r2SCAN run on Ca6N3H2I (P-3m1) finished: ion-clamped dielectric constant (r²SCAN) = 5.04
r2SCAN run on KIO3 (I-42m) finished: ion-clamped dielectric constant (r²SCAN) = 3.26